Simulation summary

Within r2SCAN+rVV10, an isolated slab with 8 metal-atom layers built from bulk P21/c ZrO2 in the (110) orientation (2 O replaced by 2 F apiece on each surface per 39 Å² cell) (remark: not checked against measurements) is found to have a cation layer 1 effective coordination number (layers numbered from the surface, mean of top and bottom) of 5.5, a cation layer 2 effective coordination number (layers numbered from the surface, mean of top and bottom) of 6.8, a cation layer 3 effective coordination number (layers numbered from the surface, mean of top and bottom) of 6.8 and a cation layer 4 effective coordination number (layers numbered from the surface, mean of top and bottom) of 6.7.

Within r2SCAN+rVV10, an isolated slab with 6 metal-atom layers built from bulk P21/c HfO2 in the (001) orientation (1 O replaced by 2 F apiece on each surface per 26 Å² cell) (remark: not checked against measurements) is found to have a cation layer 1 effective coordination number (layers numbered from the surface, mean of top and bottom) of 6.0, a cation layer 2 effective coordination number (layers numbered from the surface, mean of top and bottom) of 6.8 and a cation layer 3 effective coordination number (layers numbered from the surface, mean of top and bottom) of 6.8.

Within r2SCAN+rVV10, a free-standing (-101) film of 8 cation layers cut from monoclinic (P21/c) Hf0.5Zr0.5O2 (Hf and Zr in alternate planes, at +3% biaxial strain, bare) (remark: not checked against measurements) is found to have a cation layer 1 effective coordination number (layers numbered from the surface, mean of top and bottom) of 4.8, a cation layer 2 effective coordination number (layers numbered from the surface, mean of top and bottom) of 6.6, a cation layer 3 effective coordination number (layers numbered from the surface, mean of top and bottom) of 7.0 and a cation layer 4 effective coordination number (layers numbered from the surface, mean of top and bottom) of 6.7.